DFT results

CsNaNpBr6 (P-31c) / r²SCAN+U / total magnetic moment per atom 0.33 Bohr magnetons per atom
tetragonal Y2MgGe2 (yttrium magnesium germanide) (P4/mbm) / r2SCAN / ε″ (interband, 3 eV) 15 / ε″ (interband, 5 eV) 9.4
monoclinic UK3I2Br6 (C2/m) / r²SCAN+U shifted to the HSE06 gap / refractive index n (λ → ∞) 1.97 / optical dielectric constant 3.89 / index of refraction n for 589 nm light 1.32 / Δn(λ → ∞) 0.257 / birefringence at 589 nm 0.707 / absorption threshold for vertical transitions at α = 1 μm⁻¹ 1.55 eV
monoclinic Mo2Rh2Pt5 intermetallic (C2/m) / r2SCAN / stiffness matrix element C11 440 GPa / stiffness matrix element C12 232 GPa / stiffness matrix element C13 172 GPa / stiffness matrix element C22 411 GPa / stiffness matrix element C23 227 GPa / stiffness matrix element C33 459 GPa